Σ5 (310)[001] symmetric tilt grain boundary of Cu3Au-type Al3Sc with substitutional Mo on Al sites, solute coverage 0.95 atoms/nm² by RPBE (remark: not checked against measurements) => segregation energy from the same sort of site in bulk Al3Sc (negative if bound) (most stable site) -1.38 eV